Computed values

Compound & Space group & System & Functional & Remark & Result \\
\hline
tetragonal dimolybdenum nitride (Mo2N) & I41/amd, tetragonal & vacancy-assisted Ta migration, Mo-site substitutional–vacancy pair, vacancy also on the Mo site & PBEsol on r2SCAN geometries & the same calculation in r2SCAN missed its lab check; the host's order may not be its lowest; the perfect host can distort, which makes this less sure; a lower path may be missing & Q at fixed vacancy concentration 2.68 eV \\
Ga(CH5N)H3 crystal (CH5N: SMILES CN) & - & molecular solid, C2/c, 4 f.u. per primitive cell & r2SCAN+rVV10//rev-vdW-DF2 & the same calculation in rev-vdW-DF2 missed its lab check on differences between like compounds & ΔE_sub (static, no vibrations) 81.8 kJ/mol; enthalpy of sublimation at 298 K 76.6 kJ/mol \\